| Compound | Space group | Method | Remark | Net moment [μB/atom] |
|---|---|---|---|---|
| Y₂LaSiO₅N | #36 | r2SCAN | - | 0.0 |
| CsInB2N2 | P-6m2 | r²SCAN+rVV10 | the magnetic order is undecided | 0.0 |
| Ag₂Tb₅Sb | #33 | r²SCAN+rVV10 | 4f moments left out | 0.0 |
| Pa2Ni8CuSi | Pmmm | r2SCAN | - | 0.0 |
| PtPdBa₂ | #11 | r2SCAN | - | 0.0 |
| PtGe₃O₈ | #3 | r2SCAN | - | 0.0 |
| Hf5As4 | P-3m1 | r2SCAN | - | 0.0 |
| Ir9Zn5GaSi3 | P3m1 | r2SCAN | - | 0.0 |
| MoMg₃N₄ | #31 | r²SCANh | - | 0.0 |
| GaIn₂Rh | #136 | r²SCAN+rVV10 | - | 0.0 |
| MgBa₂O₃ | #15 | r²SCAN+rVV10 | - | 0.0 |
| KGe₃Si₂ | #12 | r2SCAN | - | 0.0 |
| Pt3Hg2Ga | P6/mmm | r2SCAN | - | 0.0 |
| Nb4Co3NiSn4 | P-43m | r2SCAN | - | 0.0 |
| Al7TiTa16O48 | Fmm2 | r2SCAN | the magnetic order is undecided | 0.0 |
| ZrAl₂MgN₄ | #166 | r2SCAN | - | 0.0 |
| Sn₂Pb₃Nb₃Ti₆K | #107 | r²SCAN+rVV10 | the magnetic order is undecided | 0.1 |
| Ti₉PdO₂₀ | #82 | r2SCAN | - | 0.0 |
| Mo3O8 | P21 | r²SCAN+U | - | 0.0 |
| Al₃Be₂Mg₂Li₃S₁₀ | #4 | r2SCAN | - | 0.0 |
| W₁₁HfSc₇SbO₄₈ | #1 | r2SCAN | - | 0.0 |
| La₂O₄ | #14 | r2SCAN | - | 0.0 |
| Al₈NiY₂ | #123 | r2SCAN | - | 0.0 |
| Cu₆Ca₂Li₄As₄S₁₃ | #121 | HSE06 | - | 0.0 |